Simulation summary

[PBEsol on HSE06 geometries] beta-silicon nitride in P6_3/m, Fe substituting for Si (Fe_Si), charge -1, spin 5/2, about Cs symmetry, nucleus: Si with 4 N at 1.68 to 1.75 Å, 3.01 Å from the atom with the most spin, mean of 3 alike: Voronoi spin population of the atom = 0.021 electrons
[hybrid DFT (HSE06)] monoclinic hafnia in P2_1/c, Mo substituting for Hf (Mo_Hf), charge 0, spin 1, about C1 symmetry, nucleus: Hf with 7 O at 2.04 to 2.24 Å, 3.41 Å from the atom with the most spin: Voronoi spin population of the atom = 0.001 electrons, d-orbital spin population in the atom's PAW sphere = 0.001 electrons
[r2SCAN on HSE06 geometries] silicon (Si), Zn–Cu defect pair (Zn_Si–Cu_i), charge 0, spin 1/2, about Cs symmetry, nucleus: Si with 3 Si at 2.34 to 2.36 Å, 1 Zn at 2.42 Å and 1 Cu at 2.64 Å, 3.93 Å from the atom with the most spin: Voronoi spin population of the atom = 0.004 electrons
[r2SCAN on HSE06 geometries] 4H-SiC in P63mc, N on C's site next to O on C's site, 4H polytype, charge 0, spin 1/2, on the hexagonal site of C and the quasi-cubic site of C, about Cs symmetry, nucleus: Si with 2 C at 1.87 Å and 1 Si at 2.47 Å, with the most spin (remark: this charge is never the stable one): Voronoi spin population of the atom = 0.481 electrons
[r2SCAN on HSE06 geometries] α-quartz silicon dioxide in P3_221, Ga–N defect pair (Ga_Si–N_O), charge -1, spin 1/2, about C1 symmetry, nucleus: Si with 3 O at 1.62 to 1.63 Å and 1 N at 1.69 Å, 1.69 Å from the atom with the most spin: Voronoi spin population of the atom = 0.015 electrons
[DD-PBE0 on HSE06 geometries] zinc-blende GeSi, C at an interstitial site (C_i), an ordered alloy, charge +1, spin 1/2, about C2v symmetry, nucleus: Ge with 4 Si at 2.38 to 2.40 Å, 3.33 Å from the atom with the most spin, mean of 4 alike (remark: sensitive to the k-mesh): Voronoi spin population of the atom = 0.035 electrons